According to r²SCAN, the nitrogen-oxygen pair (N_Si–Oᵢ) in Si (charge 0, C1 symmetry, local vibrational mode: the highest of 4, an asymmetric Si-O-Si stretch) has a harmonic vibrational frequency of 1078 cm-1, a harmonic vibrational frequency (64-site supercell, single k-point) of 1082 cm-1 and a harmonic LVM frequency with the defect's ¹⁶O replaced by ¹⁸O of 1029 cm-1.
At the rev-vdW-DF2 level, the band of the Si-O stretch of O bonded to Hf and Si (mixed with the Hf-O stretch of O bonded to Hf and Si; motion of the slab's own bonds; one mode per cell) at the reacting site after the step O-Hf(C5H5)(NMe2)2* → O-HfH(C5H5)(NMe2)* + MeN=CH2 (earlier: HfCp(NMe2)3 binds at O-H and loses NMe2 as HNMe2) on (101)-oriented alpha-cristobalite SiO₂ with 4.9 Q3 Si-OH surface sites per nm² (A_cell = 1.6 nm²) (remark: such values missed their lab check in r2SCAN+rVV10; the product may have lower forms) shows a harmonic frequency of 1015 cm-1.